Calculated properties

a-InGaZnO4 model prepared by cooling at 3 K/ps, Ga atom (with a share of the trapped electrons; neighbours O at 1.84, 1.86 and 1.92 Å; nearest metal In at 2.63 Å; 1.71 Å from the defect) at an O vacancy holding one H (charge -1; as H on metal; the missing O was bonded to 2 In, 1 Ga and 1 Zn; nearest metals Zn at 1.7 Å, Ga at 1.7 Å, In at 2.0 Å, In at 2.3 Å and Zn at 3.2 Å) / r²SCAN ΔSCF (remark: not checked against measurements; a learned potential made the glass; it may ionize in a larger cell; metals trap two of the electrons, and in HSE06 such forms are almost never as stable as charge +1; without the cell's charged background, about 0.2 eV higher per unit of positive charge) / core-level Ga 2p binding-energy shift (relative to its element's mean in the defect-free film): -0.51 eV
amorphous form of Ga2O3, Ga atom (with a share of the trapped electrons; neighbours O at 1.92, 1.94 and 1.97 Å; nearest metal Ga at 2.87 Å; 1.43 Å from the defect) at an O vacancy (charge 0; the missing O was bonded to 4 Ga; nearest metals Ga at 1.4 Å, Ga at 2.0 Å, Ga at 2.1 Å, Ga at 2.2 Å and Ga at 3.4 Å) / r²SCAN ΔSCF (remark: not checked against measurements; a learned potential made the glass) / core-level Ga 2p binding-energy shift (relative to its element's mean in the defect-free film): -0.96 eV